- CH3CHCH2* → CH3CCH2* + H* on Hf/N-terminated HfN(100): harmonic transition-state theory on rev-vdW-DF2 (remark: this method missed its lab check on barriers) log₁₀ of the forward rate constant kf (s⁻¹) at 200 °C 4.5, log₁₀ of the forward rate constant kf (s⁻¹) at 300 °C 6.1, log₁₀ of the forward rate constant kf (s⁻¹) at 400 °C 7.2, log10 of the reverse rate constant in s⁻¹ at 300 °C, per site at unit coverages 5.8, base-10 logarithm of the reactive sticking coefficient at 300 °C -3.0
- wurtzite AlN alloyed with Sr and Ge at 4.17% and 4.17% of the cation sites, respectively, relaxed lattice parameters and positions (zero stress), one Al44Sr2Ge2N48 SQS, no configurational averaging: HSE06 on r2SCAN+rVV10 geometries (remark: this method missed its lab check) calculated electronic band gap (counting any defect levels) 4.5 eV